r2SCAN meta-GGA predicts that a tin atom occupying a gallium lattice site (Sn_Ga) (9-fold site) in SrAu6Ga4 (P-6m2, hexagonal) (1 in 12) has a lattice constant a of 7.461 Å, a lattice constant c of 4.392 Å, a mean distance from the doped site to its 9 nearest neighbours of 2.904 Å and a change in volume per atom of 1.983 %.

r2SCAN+SOC gives BaIr4In6 (I-42m, tetragonal) a density of states within about 0.4 eV of the Fermi level of 0.629 states/eV per atom.